First-principles data

a-InGaZnO₄ at a low density of 5.53 g/cm³, In atom (neighbours O at 2.06, 2.14, 2.21 and 2.63 Å; H at 1.69 Å; nearest metal In at 3.17 Å; 1.69 Å from the defect) at an O vacancy holding two H (charge 0; as two H on metals; the missing O was bonded to 1 In, 1 Ga and 1 Zn; nearest metals Zn at 2.6 Å, In at 2.6 Å, Ga at 2.7 Å, Zn at 2.9 Å and Zn at 3.2 Å) | LAK ΔSCF on r²SCAN geometries (remark: not checked against measurements; a learned potential made the glass) | core-level In 3d binding-energy shift (relative to its element's mean in the defect-free film): 0.07 eV